Crystal  Symmetry  Functional  r2SCAN electronic dielectric constant  expt.
sulvanite-type copper vanadium selenide  -  r2SCAN  8.02  -
Si3O5(OH)2  C2  r2SCAN  2.30  -
kyawthuite (bismuth antimonate)  C2/c  r2SCAN  5.00  -
Cs2Ag2ZnP2  C2/m  r2SCAN  4.46  -
NaScSe2  R-3m  r2SCAN  6.28  -
Mg3Zn3N4  I213  r2SCAN  6.26  -
Al4O3(BO3)2  P-3c1  r2SCAN  2.80  -
SrLuCuSe3  Cmcm  r2SCAN  6.75  -
Cs2PbTa2O7  Imm2  r2SCAN  4.28  -
TlCuAu2S2  P-31m  r2SCAN  7.35  -
KUOF5  I4mm  r2SCAN  1.80  -
SrCa2F6  P-3m1  r2SCAN  2.19  -
Te2SO7  Pmn21  r2SCAN  3.84  -
LaSiBO5  P3121  r2SCAN  3.29  -
chalcopyrite copper gallium sulfide  I-42d  r2SCAN  7.31  electronic permittivity 6.15 (chalcopyrite)
cubic zinc sulfide  -  r2SCAN  5.43  electronic permittivity 5.13 (cubic)
FrRbHfF6  P3m1  r2SCAN  2.21  -
rock-salt silver iodide  -  r2SCAN  6.45  AgI (phase not stated): electronic permittivity 4.9
As2Se2S  Cmc21  r2SCAN  9.36  -
Pb2Mg5Se7  R-3m  r2SCAN  7.84  -
K3Bi2O2F5  P4/nmm  r2SCAN  2.98  -
Li2PbSiS4  I-42m  r2SCAN  6.48  -
dolomite-type MgSn(BO3)2  -  r2SCAN  3.17  -
potassium calcium fluoride  R3c  r2SCAN  2.02  -
magnesium tetraphosphide  P21/c  r2SCAN  8.98  -
MgSn2F6  R3  r2SCAN  2.79  -
Sr2BN2(N3)  R-3m  r2SCAN  3.11  -
LuYCu2Te4  P2/m  r2SCAN  10.72  -
Na3Cd2Cl7  R-3m  r2SCAN  2.75  -
antimony trichloride  Pnma  r2SCAN  3.67  -
Cs2GeI2Cl4  I4/mmm  r2SCAN  3.82  -
Sr2MgP2  Cmc21  r2SCAN  6.86  -